| Crystal | Space group | Method | Volume [Å³/atom] |
|---|---|---|---|
| monoclinic AgCd2GaSe4 | Cm, No. 8 | r²SCAN+rVV10 | 26.4 |